Computed values

compound  symmetry  system  theory  remark  result
PbZrO3  Amm2, No. 38  -  GGA-PBE  -  energy difference ΔE with respect to the Pnma phase -2.02 meV atom⁻¹
NbMnPb  P-62m  on the lattice of NbMnGe  GGA-PBEsol  -  N(E) within ~0.2 eV of EF 0.647 states/eV per atom; spin polarization around the Fermi energy 38.21 %; maximum spin magnetic moment on a single atom 0.745 Bohr magnetons
Al8O8TeSe3  C2/m  at 2.5 GPa  GGA-PBEsol  doubtful  N(E) within ~0.4 eV of EF 0.051 states/eV per atom
ordered Sn0.2Ge0.4Si0.4  R3m, No. 160  -  GGA-PBE  doubtful  single-crystal elastic constant C44 38.77 GPa; Poisson's ratio (Voigt–Reuss–Hill average) 0.232; Vickers hardness predicted by an empirical model 5.980 GPa; longitudinal sound speed in the polycrystalline material 5.139 km s⁻¹; aggregate shear-wave velocity VS 3.036 km s⁻¹; Debye temperature from elastic wave velocities 343.6 K
PbSiP2  R3m  -  PET-MAD-S 1.6+D3(BJ) (machine-learned potential)  -  wavenumber of the lowest-lying optical phonon at the Brillouin zone centre (negative if imaginary) 65.94 cm^-1
hcp Ti  -  ε_biax = -0.8% in the (0001) plane  EAM (force field)  -  wavenumber of the lowest-lying optical phonon at the Brillouin zone centre (negative if imaginary) 116.7 cm^-1
GaBN2  Aem2, No. 39  -  rev-vdW-DF2  -  theoretical E_gap 2.57 eV
ordered Sc0.5In0.5N  R-3m, No. 166  biaxially strained by +3% in the (11-20) plane, cell otherwise fixed  PET-OMat-S (machine-learned potential)  -  wavenumber of the lowest-lying optical phonon at the Brillouin zone centre (negative if imaginary) 94.18 cm^-1